At the RPBE on rescaled PBEsol geometries level, adsorbed atomic O on the (111) surface of Ni (space group Fm-3m) (unreconstructed, with the A step (close-packed, with a square microfacet), on the vicinal (557) surface with terraces 12.0 Å wide, one O per 7.3 Å of step, with O at the step, in an hcp hollow, bonded to 2 Ni of the step's edge and 1 Ni of the terrace) (remark: not checked against measurements) shows an energy relative to the most stable terrace site of -0.17 eV. According to LAK on r2SCAN geometries, an In atom (bonded to 6 O; 3.65 Å from the defect) at an O vacancy (charge 0; the missing O was bonded to 2 In and 1 Ga; nearest metals In at 1.6 Å, In at 1.8 Å, In at 2.7 Å, Ga at 2.8 Å and Ga at 3.4 Å) in amorphous multicomponent oxide with In, Ga and Zn cations in a mole ratio of 2:1:1 (remark: such values missed their lab check, which had only other elements; a learned potential made the glass) has a C_Q(¹¹⁵In) of -233 MHz.